Calculated properties

With DFT (PBE), we obtain for orthorhombic TiVO4 (Imm2) a density of states within about 0.2 eV of the Fermi level of 0.466 states/eV per atom, a spin polarisation near the Fermi level of 94.70 %, a largest spin moment on one atom of 0.978 μB and an energy relative to the I-4m2 structure of -0.83 meV/atom.